monoclinic NiCu3RuCoW2 in C2/m / HSEsol (remark: doubtful: the cell and its end members may not have kept one structure) / enthalpy of mixing ΔH_mix from the Fmmm end members W2Ru2Cu3Ni and W2Co2Cu3Ni -97.77 meV atom⁻¹